Calculated properties

At the r2SCAN level, La2Pt3 (Immm) shows a heat of formation of -1.18 eV per atom.

At the r2SCAN level, Pd3Rh2Y (#65) shows an Y 4d partial density of states at the Fermi level per eV per Y atom of 0.21, a Pd 4d partial density of states at the Fermi level per eV per Pd atom of 0.53 and a Rh 4d partial density of states at the Fermi level per eV per Rh atom of 1.31.

At the r2SCAN level, MnCu5 (Cmmm) shows an electronic density of states at the Fermi level N(EF) of 0.34 per eV per atom.

According to r²SCAN+rVV10 shifted to the HSE06 gap, C19H12INO (#4) has a refractive index (589 nm, 34° from c) of 2.03, a RI at 589 nm (along b) of 2.06 and a principal refractive index at 589 nm (25° from a) of 2.09.